Computed values

formula & space group & method & result \\
\hline
Ba2 Bi2 O2 S2 Te1 & C2/m & HSE12s & Hill-averaged shear modulus G$_H$ 18.88 GPa; aggregate Young's modulus Y (VRH) 46.45 GPa; Γ-point frequency of the computational cell's topmost phonon branch 592.8 cm-1; ν$_H$ 0.230; polycrystalline P-wave velocity 2.961 km/s; shear sound speed (polycrystalline) 1.754 km/s \\
Y-Ru-Zn compound Y$_4$RuZn$_3$ & P4/mmm & PET-OMat-S (machine-learned potential) & Hill-averaged shear modulus G$_H$ 34.42 GPa; aggregate Young's modulus Y (VRH) 88.05 GPa; elastic modulus C$_{11}$ 119.8 GPa; elastic modulus C$_{12}$ 45.06 GPa; elastic modulus C$_{13}$ 44.43 GPa; elastic modulus C$_{33}$ 94.54 GPa \\
Al1 Be1 In1 Se1 Te3 & P1 & PBEsol & Hill-averaged shear modulus G$_H$ 20.98 GPa; aggregate Young's modulus Y (VRH) 52.92 GPa; Γ-point frequency of the computational cell's topmost phonon branch 466.3 cm-1; mixing enthalpy with respect to I-4 BeInAlSe$_4$ and I-4 BeInAlTe$_4$ 9.056 meV per atom; ν$_H$ 0.261; polycrystalline P-wave velocity 3.561 km/s \\
MoAsP & C2/m & PET-OMAD-S (machine-learned potential) & Hill-averaged shear modulus G$_H$ 83.09 GPa; aggregate Young's modulus Y (VRH) 212.2 GPa; ν$_H$ 0.277; polycrystalline P-wave velocity 6.118 km/s; shear sound speed (polycrystalline) 3.398 km/s; θ$_D$ from elastic constants 451.7 K \\
Cl4 Cs4 I1 Tl1 & I4/m & PET-OMat-S (machine-learned potential) & Hill-averaged shear modulus G$_H$ 5.50 GPa; aggregate Young's modulus Y (VRH) 14.21 GPa; Γ-point frequency of the computational cell's topmost phonon branch 120.6 cm-1; mixing enthalpy with respect to I4 Cs$_4$TlCl$_5$ and I4 Cs$_4$TlI$_5$ 10.38 meV per atom; ν$_H$ 0.292; polycrystalline P-wave velocity 2.251 km/s \\
ordered LaZn$_{1.5}$Hg$_{1.5}$Si & C2 & SevenNet-0 (machine-learned potential) & Hill-averaged shear modulus G$_H$ 14.85 GPa; aggregate Young's modulus Y (VRH) 41.17 GPa; Γ-point frequency of the computational cell's topmost phonon branch 308.9 cm-1; mixing enthalpy with respect to I4mm LaZn$_3$Si and I4mm LaHg$_3$Si -4.564 meV per atom; ν$_H$ 0.386; polycrystalline P-wave velocity 3.045 km/s \\
indium gallium arsenide InGa$_5$As$_6$ & P3m1 & MACE-MPA-0+D3(BJ) (machine-learned potential) & Hill-averaged shear modulus G$_H$ 30.40 GPa; aggregate Young's modulus Y (VRH) 79.52 GPa; elastic modulus C$_{11}$ 110.5 GPa; elastic modulus C$_{12}$ 53.47 GPa; elastic modulus C$_{13}$ 36.64 GPa; elastic modulus C$_{33}$ 148.0 GPa \\
ordered CuInTe$_{1.5}$S$_{0.5}$ & C2 & PET-OMat-S (machine-learned potential) & Hill-averaged shear modulus G$_H$ 19.49 GPa; aggregate Young's modulus Y (VRH) 51.36 GPa; ν$_H$ 0.318; polycrystalline P-wave velocity 3.606 km/s; shear sound speed (polycrystalline) 1.864 km/s; θ$_D$ from elastic constants 203.2 K \\
Hg5SSeTe3 & R3m & PBEsol & Hill-averaged shear modulus G$_H$ 13.42 GPa; aggregate Young's modulus Y (VRH) 36.64 GPa; elastic modulus C$_{11}$ 67.53 GPa; elastic modulus C$_{12}$ 35.63 GPa; elastic modulus C$_{13}$ 31.80 GPa; elastic modulus C$_{33}$ 75.74 GPa \\
Y-Pd-Sn compound Y$_2$PdSn & Amm2 & MACE-MPA-0 (machine-learned potential) & Hill-averaged shear modulus G$_H$ 24.45 GPa; aggregate Young's modulus Y (VRH) 64.67 GPa; ν$_H$ 0.323; polycrystalline P-wave velocity 3.769 km/s; shear sound speed (polycrystalline) 1.929 km/s; θ$_D$ from elastic constants 218.7 K \\
scandium chromium nitride Sc$_2$CrN$_3$ & C2/m & PBEsol & Hill-averaged shear modulus G$_H$ 169.5 GPa; aggregate Young's modulus Y (VRH) 404.6 GPa; largest atomic spin magnetic moment 2.284 Bohr magnetons; ν$_H$ 0.194; polycrystalline P-wave velocity 9.475 km/s; shear sound speed (polycrystalline) 5.839 km/s \\
magnesium cadmium zinc telluride MgCdZnTe$_3$ & Imm2 & PET-MAD-S 1.6 (machine-learned potential) & Hill-averaged shear modulus G$_H$ 16.40 GPa; aggregate Young's modulus Y (VRH) 43.26 GPa; ν$_H$ 0.319; polycrystalline P-wave velocity 3.509 km/s; shear sound speed (polycrystalline) 1.810 km/s; θ$_D$ from elastic constants 189.4 K \\